C16H24N6O22 (P-1) by r2SCAN+rVV10 -> valence-band hole effective mass at an angle of 10° to the reciprocal axis c* 4.5 m₀, hole effective mass m_h* at 9° from [010] 20 m₀, hole mass 13° off the bc-plane normal 36 m₀
Ti6NbSb (No. 38) by DFT-r2SCAN -> mean net atomic charge of Ti from Bader analysis 0.46 e, mean net atomic charge of Nb from Bader analysis -1.08 e, mean net atomic charge of Sb from Bader analysis -1.67 e
KSmP2S6 (No. 4) by r2SCAN shifted to the HSE06 gap (remark: 4f levels left out) -> photon energy hν at the 1 per micron onset of direct absorption 3.80 eV, computed blueshift of the absorption onset from the bandgap 0.22 eV, photon energy hν at the 10 per micron onset of direct absorption 4.03 eV, α_dir(589 nm) 0.00 per μm, ideal solar cell efficiency η (thickness L = 0.5 μm, direct absorption) 0.4 %
K2Cu2TiS4 (No. 132) by r2SCAN shifted to the HSE06 gap -> static refractive index n(0) 2.29, ε_inf 5.25, index of refraction n for 589 nm light 2.46, long-wavelength refractive-index anisotropy 0.193, double refraction for 589 nm light 0.254, Abbe number (ν_d) 8.7
CsKPuCl6 (No. 9) by r2SCAN+U -> Pu atomic magnetic moment μ(Pu) 3.86 Bohr magnetons
RbOsH2Br8 (No. 2) by r2SCAN+rVV10 -> largest sphere-integrated spin magnetic moment 1.62 Bohr magnetons
V3O4F2 (No. 12) by r2SCAN+U -> volume magnetization μ_0M 0.36 T
Y6SnP2S3 (No. 12) by DFT-r2SCAN -> mean imaginary part of the interband dielectric function from 800 to 2500 nm 8.8
Co3Ni2 (No. 123) by DFT-r2SCAN -> reflectance at 450 nm 63 %, reflectance at 550 nm 62 %, reflectance at 633 nm 65 %, reflectance at 650 nm 65 %
HgMnF6 (No. 148) by r2SCAN+U -> m_e* (∥ ab) 2.4 m₀, electron effective mass along c 1.5 m₀
Tl5Te2I (No. 140) by r2SCAN+rVV10 -> Tl 6s orbital occupancy per atom 1.8, VBM-referenced center of mass of the occupied Tl 6s partial DOS -5.26 eV, Tl 6p orbital occupancy per atom 1.1, Te 5s orbital occupancy per atom 1.7, VBM-referenced center of mass of the occupied Te 5s partial DOS -10.72 eV, Te 5p orbital occupancy per atom 4.3
K2AgAl3F12 (No. 166) by DFT-r2SCAN -> K 3p orbital occupancy per atom 6.0, VBM-referenced center of mass of the occupied K 3p partial DOS -12.08 eV, Ag 4d orbital occupancy per atom 10, VBM-referenced center of mass of the occupied Ag 4d partial DOS -0.54 eV, Al 3p orbital occupancy per atom 0.5, VBM-referenced center of mass of the occupied Al 3p partial DOS -6.11 eV
HgOsBr6 (No. 15) by r2SCAN+rVV10 shifted to the HSE06 gap -> computed blueshift of the absorption onset from the bandgap 0.13 eV, photon energy hν at the 10 per micron onset of direct absorption 2.02 eV, α_dir(589 nm) 26 per μm, ideal solar cell efficiency η (thickness L = 0.5 μm, direct absorption) 23.1 %
SrCrSeO6 (C2) by DFT-r2SCAN -> elastic stiffness C44 41.7 GPa, elastic stiffness C55 46.0 GPa, elastic stiffness C66 51.2 GPa, elastic stiffness C15 21.5 GPa, elastic stiffness C25 -20.6 GPa, elastic stiffness C35 3.0 GPa
La3IrAu (No. 63) by DFT-r2SCAN -> CIE 1976 lightness 78, a* 3, CIELAB b* 23, chroma C* 23
Na2Li2CeO4 (No. 12) by r2SCAN+SOC -> SOC-induced valence-band spin splitting 0.00 meV, valence-band linear Rashba/Dresselhaus spin-splitting coefficient 0.00 eV Å, spin-splitting energy ΔE (CB) 0.00 meV, CB spin-splitting coefficient α 0.00 eV Å
HfTa2Mo (No. 123) by DFT-r2SCAN -> mean atoms-in-molecules (AIM) basin volume for Hf 16.7 Å³, mean atoms-in-molecules (AIM) basin volume for Ta 19.3 Å³, mean atoms-in-molecules (AIM) basin volume for Mo 18.1 Å³
Ag6GeO4(SO4) (No. 141) by DFT-r2SCAN -> mean atoms-in-molecules (AIM) basin volume for Ag 18.1 Å³, mean atoms-in-molecules (AIM) basin volume for Ge 7.4 Å³, mean atoms-in-molecules (AIM) basin volume for S 3.5 Å³, mean atoms-in-molecules (AIM) basin volume for O 12.9 Å³
HfTi (No. 63) by DFT-r2SCAN -> incompressibility 109 GPa
Zn2InGa8 (No. 8) by DFT-r2SCAN -> maximum ρλ over the transport axes 18.2 ×10⁻¹⁶ Ω m²
FeCu4Zn5 (P4/mmm) by DFT-r2SCAN -> PDOS(E_F) of iron 3d orbitals per eV per atom of Fe 0.72, PDOS(E_F) of copper 3d orbitals per eV per atom of Cu 0.070, PDOS(E_F) of zinc 3d orbitals per eV per atom of Zn 0.008
Er6IrI10 (No. 2) by r2SCAN+rVV10 -> fully spin-polarised energy range at the top of the valence band 0.09 eV, fully spin-polarised energy range at the bottom of the conduction band 0.76 eV
RbSrCrCl6 (P-31c) by DFT-HSE06 -> computed direct band gap 4.38 eV
Rb2Tl2ZnF6 (No. 12) by DFT-r2SCAN -> formation energy -2.4 eV per atom
YMg2SnN (No. 123) by DFT-r2SCAN (remark: metallic, and in good metals electrons carry most of the heat) -> B/G 1.29, longitudinal speed of sound 6.11 km/s, v_t 3.77 km/s, average acoustic velocity 4.16 km/s, characteristic Debye temperature Θ 469 K, lower limit of lattice thermal conductivity 1.1 W/mK
MgFe4P12 (Im-3) by DFT-r2SCAN -> ħω_p (intraband, unscreened) 1.56 eV, opaque-surface solar absorptance α_sol 58 %, visible light transmittance of a 10 nm film 30 %, mean imaginary part of the interband dielectric function from 800 to 2500 nm 11
In2AlMoO6 (No. 146) by r2SCAN+U -> average electron effective mass 0.34 m₀
NaLiMn(CO3)(PO4) (No. 4) by r2SCAN+U -> O 2p orbital occupancy per atom 5.0, VBM-referenced center of mass of the occupied O 2p partial DOS -3.67 eV
Cs2NaTlAs2 (Ibam) by r2SCAN+rVV10 -> electron DOS effective mass 2.6 m₀, effective density of states in the conduction band at 300 K 1.1e+20 per cm³, spacing of the two lowest CBs 0.00 eV, hole eff. mass 0.77 m₀, DOS effective mass m*_DOS (holes) 0.96 m₀, VB effective density of states at 300 K 2.3e+19 per cm³
Gd2Pd2O5 (No. 84) by DFT-r2SCAN -> electron DOS effective mass 1.6 m₀, effective density of states in the conduction band at 300 K 4.9e+19 per cm³, ΔE to next CB (same spin) 0.97 eV, hole eff. mass 3.8 m₀, DOS effective mass m*_DOS (holes) 5.1 m₀, VB effective density of states at 300 K 2.9e+20 per cm³
Cu3NiBr8 (No. 12) by r2SCAN+U+rVV10 -> cell volume per atom 24 Å3/atom
C12H7Cl2NO6 (No. 7) by r2SCAN+rVV10 -> energy separation between the two highest valence bands 0.07 eV